We ran HSE06 hybrid DFT on 1T-NiLi₂O₂ and found that its E_form is -1.73 eV per atom.